RbCr(SeO$_4$)$_2$ (space group No. 147)
functional: r2SCAN
mean atoms-in-molecules (AIM) charge on Rb: 0.91 e
mean atoms-in-molecules (AIM) charge on Cr: 1.97 e
mean atoms-in-molecules (AIM) charge on Se: 2.99 e
mean atoms-in-molecules (AIM) charge on O: -1.11 e

LaAlGe (space group No. 109)
functional: r2SCAN
La 5d contribution to N(E$_F$) in states per eV per La atom: 0.17
La 4f contribution to N(E$_F$) in states per eV per La atom: 0.034
Al 3p contribution to N(E$_F$) in states per eV per Al atom: 0.062
Ge 4s contribution to N(E$_F$) in states per eV per Ge atom: 0.012
Ge 4p contribution to N(E$_F$) in states per eV per Ge atom: 0.047

ReGaSi (space group No. 129)
functional: r2SCAN
bulk modulus divided by modulus of rigidity: 1.29
compressional wave velocity: 6.23 km/s
transverse sound velocity: 3.85 km/s
mean sound speed: 4.24 km/s
θ$_{Debye}$: 529 K
minimum lattice contribution to the thermal conductivity: 1.4 W m⁻¹ K⁻¹

MgPbCa2Te4 (space group P2/m, No. 10)
functional: r2SCAN+rVV10
splitting of the top two valence bands: 0.18 eV

C$_{13}$H$_{20}$O$_3$ (space group No. 2)
functional: r2SCAN+rVV10
electron mass 15° off the c-axis: 6.6 m_e
electron m* at 3° relative to the a axis: 20 m_e

PbSbO2Cl (space group Cmcm)
functional: GW (G0W0@r2SCAN)
theoretical E$_g$: 3.4 eV

Ba$_2$Ca$_6$Mg (space group No. 12)
functional: r2SCAN
absolute value of the nuclear quadrupole coupling constant of magnesium: 1.95 MHz
frequency of the uppermost Mg NQR line: 0.583 MHz

Ba$_4$Ag (space group No. 125)
functional: r2SCAN
nearest-neighbour Ba–Ag distance: 3.61 Å